Simulation summary

When a Zr atom (bonded to 8 O at 2.01 to 2.44 Å; bonded to the added O; 2.8 Å into the orthorhombic Hf0.5Zr0.5O2 from the electrode's outer plane that the polarization points away from) at interstitial O (1.5 Å into the orthorhombic Hf0.5Zr0.5O2 from the electrode's outer plane that the polarization points away from) in a stack of o-Hf0.5Zr0.5O2 layer with TiN(111) contacts on both sides and a surplus of 5.6 O atoms per nm² is calculated with LAK ΔSCF on r2SCAN geometries (remark: atoms' shifts narrowly missed their lab check; one small model of the interface; the oxide has a head-to-head domain wall; includes a wider rearrangement of the stack; atoms move off their sites; a final state screened by an electron from the metal, up to 1 eV under the poorly screened one; the oxide's binding energies are probably too high), the Zr 3d binding-energy shift from gaseous ZrF4 (Fermi-level reference for the solid, vacuum-level reference for the gas) is -9.20 eV.